Simulation summary

hexagonal In$_3$Mg$_2$Ba [P6$_3$/mmc] / DFT-r2SCAN / distance between the nearest magnesium and indium atoms 2.97 Å / distance between the nearest barium and indium atoms 3.58 Å
monoclinic Cu$_2$Sr$_2$TeO$_6$Br$_2$ [P2$_1$/c] / r2SCAN+U / distance between the nearest tellurium and oxygen atoms 1.92 Å / distance between the nearest copper and oxygen atoms 1.94 Å / distance between the nearest strontium and oxygen atoms 2.48 Å / distance between the nearest copper and bromine atoms 2.99 Å
MnGa2S4 [Pm] / DFT-r2SCAN / antiferromagnetic ordering temperature 90 K / mean-field estimate of the ordering temperature 270 K / Weiss temperature θ$_W$ -304 K / spin wave (SW) bandwidth W$_{SW}$ 30 meV / maximum magnon velocity v$_{max}$ 16 km s⁻¹ / slowest spin-wave velocity v$_{sw}$ 4.0 km s⁻¹ [measured: MnGa2S4 (alpha, monoclinic, C2/c): Néel temperature 23.5 K, Curie-Weiss temperature -50 K]
monoclinic PaBeSrN$_3$ [P2$_1$/m] / DFT-r2SCAN / electron effective mass along the b axis 1.4 m0 / effective electron mass at 10° to the [10$\bar{1}$] direction 2.3 m0 / effective electron mass at 8° to the [101] direction 9.2 m0
monoclinic In$_7$Pd$_4$La$_3$ [C2/m] / DFT-r2SCAN / C$_{46}$ 6.4 GPa
hexagonal W$_2$TeSe$_3$ [P$\bar{6}$m2] / r2SCAN+rVV10 / mean atoms-in-molecules (AIM) basin volume for W 14.9 Å^3 / mean atoms-in-molecules (AIM) basin volume for Te 27.7 Å^3 / mean atoms-in-molecules (AIM) basin volume for Se 24.5 Å^3
tetragonal SnAu$_4$Ag$_3$ [I4/mmm] / DFT-r2SCAN / Sn 5p electron count per atom (filled states) 2.9 / Sn 5p-band center vs. E$_F$ (occupied states) -4.14 eV
rhombohedral MgLa$_3$Ba$_3$Te$_8$ [R$\bar{3}$m] / r2SCAN+rVV10 / Ba-site V$_{zz}$ -4.03 ×10²¹ V/m² / (V$_{xx}$ − V$_{yy}$)/V$_{zz}$ at the Ba site 0.27 / magnitude of C$_Q$(Ba) 23.0 MHz / position of the highest-frequency peak in the barium NQR spectrum 11.6 MHz / La-site V$_{zz}$ -3.26 ×10²¹ V/m² / (V$_{xx}$ − V$_{yy}$)/V$_{zz}$ at the La site 0.91
orthorhombic C$_2$H$_3$Cl$_3$GaN [Pnma] / r2SCAN+rVV10 / magnitude of C$_Q$(N) 1.39 MHz / position of the highest-frequency peak in the nitrogen NQR spectrum 1.04 MHz
PaSiO4F [C2/m] / DFT-r2SCAN / hole effective mass at 18 degrees from the direction perpendicular to the ab plane 1.2 m0 / hole effective mass at 18° from the a axis 3.1 m0 / hole effective mass along [010] 7.6 m0
HoPtBi [F-43m] / DFT-r2SCAN / imaginary part of the dielectric constant due to interband transitions at 0.5 eV 13 / imaginary part of the dielectric constant due to interband transitions at 0.75 eV 11 / imaginary part of the dielectric constant due to interband transitions at 1 eV 10 / imaginary part of the dielectric constant due to interband transitions at 1.25 eV 10 / imaginary part of the dielectric constant due to interband transitions at 1.5 eV 11 / imaginary part of the dielectric constant due to interband transitions at 2 eV 19
monoclinic AuNa$_5$O$_4$ [C2/m] / r2SCAN shifted to the HSE06 gap / absorption threshold for vertical transitions at α = 1 μm⁻¹ 3.82 eV / computed excess of the optical onset over the energy gap 0.47 eV / absorption threshold for vertical transitions at α = 10 μm⁻¹ 4.26 eV / α at 589 nm (direct transitions only) 0.00 per μm / ideal solar cell efficiency for a 0.5 μm thick absorber with direct absorption only 0.3 %
trigonal Co$_2$Mn [P$\bar{3}$m1] / DFT-r2SCAN / net spin moment 2.41 μ_B/atom
TiRhP [P-62m] / DFT-r2SCAN / 450 nm reflectance 47 % / 550 nm reflectance 49 % / 633 nm reflectance 49 % / 650 nm reflectance 51 %
monoclinic RuZrSc$_3$ [C2/m] / DFT-r2SCAN / distance between the nearest zirconium and ruthenium atoms 2.69 Å / distance between the nearest scandium and ruthenium atoms 2.74 Å / distance between the nearest scandium and zirconium atoms 3.08 Å
hexagonal GaAuMn$_4$C$_2$ [P$\bar{6}$m2] / DFT-r2SCAN / maximum local spin magnetic moment μ$_{spin}$ within a sphere 2.70 Bohr magnetons / average spin splitting within 1 eV below the valence band maximum 0.032 eV / mean spin-splitting energy over the first 1 eV of the unoccupied bands 0.023 eV / maximum current spin polarization 0.0 % / energy of the lowest competing magnetic order relative to the lowest altermagnetic order 3.1 meV per magnetic atom